Calculated properties

Zn3Sb2 [R-3c] by HSE06 (remark: doubtful: it includes the strain energy of another functional's geometry) → E − E(C2/m) 76.64 meV/atom
monoclinic ZnWO4 [P2/c, #13], +1% strain applied along the [001] axis by HSE06 → calculated band gap E_g 4.46 eV